DFT results

r²SCAN gives CoPd2Se4 (space group C2/m, no. 12) a Co magnetic moment of 1.07 Bohr magnetons. r2SCAN+rVV10 predicts that Cs4NpBr7 (space group C2/m, no. 12) has a Np magnetic moment of 3.74 Bohr magnetons. r²SCAN gives Y2Sc2CSb2 (space group I4/mmm) an Y magnetic moment of 0.09 Bohr magnetons, a Sc magnetic moment of 0.15 Bohr magnetons and a C magnetic moment of -0.03 Bohr magnetons. r²SCAN gives CoTi3S6 (space group P6322) a Co magnetic moment of 2.05 Bohr magnetons and a S magnetic moment of 0.05 Bohr magnetons. r²SCAN predicts that BiInRuO6 (space group P-31c, no. 163) has a Bi magnetic moment of -0.04 Bohr magnetons, a Ru magnetic moment of 1.32 Bohr magnetons and an O magnetic moment of 0.05 Bohr magnetons. r2SCAN+rVV10 gives RbPuSnSe3 (space group P21/m, no. 11) a Pu magnetic moment of 4.80 Bohr magnetons. r2SCAN+U predicts that Ba3U2O7 (space group C2, no. 5) has a U magnetic moment of 1.64 Bohr magnetons. r²SCAN gives Am3CmV4O16 (space group C222, no. 21) a μCm of 6.44 Bohr magnetons. r2SCAN+rVV10 predicts that C12H16CuN4O4 (space group P21/c) has a Cu magnetic moment of 0.69 Bohr magnetons. r²SCAN gives WMo4Cr (space group P4/mmm) a W magnetic moment of -0.10 Bohr magnetons and a Cr magnetic moment of 0.88 Bohr magnetons. r²SCAN predicts that Hf4NiSi (space group P4/mcc) has a Hf magnetic moment of 0.05 Bohr magnetons. r²SCAN predicts that Mn2Au6In (space group C2/m) has a Mn magnetic moment of 4.23 Bohr magnetons.